DFT results

| Compound | Case | Functional | Remark | ΔE_diss(0 K) [eV] |
|---|---|---|---|---|
| gas-phase dissociation InCl3(NHMe2) → InCl2(NHMe2) + Cl | - | PBE0-D3(BJ)//ωB97X-D3(BJ) | not checked against measurements | 3.99 |
| gas-phase C2H3 fragmenting into C2H2 and atomic hydrogen | parent molecule: vinyl radical | PBE0-D3(BJ)//ωB97X-D3(BJ) | not checked against measurements | 1.72 |
| gas-phase SO2H2 fragmenting into HSO2 and atomic hydrogen | - | ωB97M-V//ωB97X-D3(BJ) | not checked against measurements | 2.93 |
| the gas-phase dissociation MoO(NMe2) → Mo(NMe2) + O | - | r2SCAN-D4//ωB97X-D3(BJ) | not checked against measurements | 6.78 |
| gas-phase dissociation Fe(CO)4(NCMe) → Fe(CO)3(NCMe) + CO | NCMe: acetonitrile | PBE0-D3(BJ)//ωB97X-D3(BJ) | not checked against measurements; the double hybrid and the other functionals disagree | 1.13 |
| gas-phase dissociation MoO2Cl2(NMe3) → MoOCl2(NMe3) + O | - | B2GP-PLYP-D3(BJ)//ωB97X-D3(BJ) | not checked against measurements; a ground state's spin is unsure | 5.96 |
| the gas-phase dissociation CoF(CO)3 → CoF(CO)2 + CO | - | PBE0-D3(BJ)//ωB97X-D3(BJ) | not checked against measurements; a ground state's spin is unsure | 0.94 |
| gas-phase dissociation HfF4(py) → HfF4 + pyridine | py: pyridine | ωB97M-V//ωB97X-D3(BJ) | not checked against measurements | 1.13 |
| gas-phase dissociation SnMe(OH)2 → SnMe(OH) + OH | - | r2SCAN-D4//ωB97X-D3(BJ) | not checked against measurements | 2.52 |
| gas-phase dissociation SiH2(NMe2)2 → SiH2(NMe2) + NMe2 | - | PBE0-D3(BJ)//ωB97X-D3(BJ) | not checked against measurements | 3.74 |
| SnH(CF3) → SnH + CF3 (gas phase) | - | r2SCAN-D4//ωB97X-D3(BJ) | not checked against measurements | 2.16 |
| gas-phase SbHF2 fragmenting into SbHF and atomic fluorine | - | r2SCAN-D4//ωB97X-D3(BJ) | not checked against measurements | 4.63 |
| gas-phase dissociation RhCp(PF3) → RhCp + PF3 | - | B2GP-PLYP-D3(BJ)//ωB97X-D3(BJ) | not checked against measurements; a ground state's spin is unsure | 2.29 |
| the gas-phase dissociation SnCl3(StBu) → SnCl2(StBu) + Cl | - | ωB97M-V//ωB97X-D3(BJ) | not checked against measurements | 3.63 |
| the gas-phase dissociation VOF → VO + F | - | PBE0-D3(BJ)//ωB97X-D3(BJ) | not checked against measurements | 5.47 |
| gas-phase GeH3(NiPr2) fragmenting into GeH2(NiPr2) and atomic hydrogen | - | B2GP-PLYP-D3(BJ)//ωB97X-D3(BJ) | not checked against measurements | 3.25 |
| gas-phase dissociation C5F12 → n-C4F9 + CF3 | parent molecule: perfluoropentane | r2SCAN-D4//ωB97X-D3(BJ) | not checked against measurements | 3.52 |
| gas-phase SbF4 fragmenting into SbF3 and atomic fluorine | - | PBE0-D3(BJ)//ωB97X-D3(BJ) | not checked against measurements | 1.66 |
| vapor-phase Te(CF3) splitting into one tellurium atom and CF3 | - | r2SCAN-D4//ωB97X-D3(BJ) | not checked against measurements | 2.07 |
| vapor-phase Ga(O2CH) splitting into one gallium atom and O2CH | - | ωB97M-V//ωB97X-D3(BJ) | not checked against measurements | 4.81 |
| the gas-phase dissociation FeCpH(CO)2 → FeH(CO)2 + Cp | - | r2SCAN-D4//ωB97X-D3(BJ) | not checked against measurements; the double hybrid and the other functionals disagree; a ground state's spin is unsure | 4.62 |
| gas-phase CFClBrI fragmenting into CFBrI and atomic chlorine | - | PBE0-D3(BJ)//ωB97X-D3(BJ) | not checked against measurements | 3.06 |
| gas-phase dissociation BMe2Et → BMe2 + C2H5 | - | ωB97M-V//ωB97X-D3(BJ) | not checked against measurements | 4.31 |
| vapor-phase Co(OH) splitting into one cobalt atom and OH | - | PBE0-D3(BJ)//ωB97X-D3(BJ) | not checked against measurements | 3.45 |
| the gas-phase dissociation Rh(SiH3)(CO) → Rh(SiH3) + CO | - | CCSD(T)//ωB97X-D3(BJ) | not checked against measurements; some of this molecule's thresholds have a large triples correction | 2.27 |
| the gas-phase dissociation 1,3-C4H6 → CH2CHCHCH + H | parent molecule: 1,3-butadiene | ωB97M-V//ωB97X-D3(BJ) | not checked against measurements | 4.76 |
| gas-phase SiFBr2I fragmenting into SiFBr2 and atomic iodine | - | CCSD(T)//ωB97X-D3(BJ) | not checked against measurements | 3.08 |
| gas-phase AsH2(CF3) fragmenting into AsH(CF3) and atomic hydrogen | - | B2GP-PLYP-D3(BJ)//ωB97X-D3(BJ) | not checked against measurements | 3.05 |
| gas-phase dissociation InMe2(NMe2) → InMe2 + NMe2 | - | r2SCAN-D4//ωB97X-D3(BJ) | not checked against measurements | 2.43 |
| gas-phase dissociation WCpH → WCp + H | - | PBE0-D3(BJ)//ωB97X-D3(BJ) | not checked against measurements; a ground state's spin is unsure; a structure keeps a stray imaginary mode | 3.43 |
| gas-phase dissociation iPrNH2 → NHiPr + H | parent molecule: isopropylamine | PBE0-D3(BJ)//ωB97X-D3(BJ) | not checked against measurements | 4.09 |
| gas-phase dissociation Ir(MeCp)(chd) → Ir(chd) + MeCp | chd: 1,3-cyclohexadiene | B2GP-PLYP-D3(BJ)//ωB97X-D3(BJ) | not checked against measurements | 5.72 |